Compound & Space group & Case & Method & Result \\
\hline
intermetallic CoAu2AgSn4 & P2/m, no. 10 & uniaxially strained by +1% along [010] & MACE-MPA-0 (machine-learned potential) & strain energy per atom 0.388 meV/atom; σ (uniaxial, tension positive) 0.571 GPa \\
PbZrO3 & P4mm & +1.5% biaxial strain in the (001) plane & DFT-LDA & strain energy per atom 4.681 meV/atom; ⟨σ_∥⟩ (tension positive) 3.599 GPa \\